Calculated properties

Crystal	Method	Maximum thickness-shear mode (TSM) coupling k² [%]	Highest e31,f of a substrate-clamped film [C/m2]	Largest ratio of the squared effective piezoelectric coefficient e31,f to the absolute permittivity [GPa]
half-Heusler ZrIrSb	r²SCAN	0.4	0.29	0.4